First-principles data

[GGA-PBEsol] monoclinic HgCd5S6 [No. 6]: computed bandgap energy = 0.67 eV
[HSE06@PBE] orthorhombic AlGaN2 [No. 31], (100)-oriented surface, film 9.4 angstroms in thickness: computed bandgap energy = 3.75 eV
[HSE06@PBE] monoclinic Mg6SSe2Te3 [No. 8]: computed bandgap energy = 2.60 eV
[GGA-PBEsol] monoclinic Hf3GeO8 [No. 12]: computed bandgap energy = 2.42 eV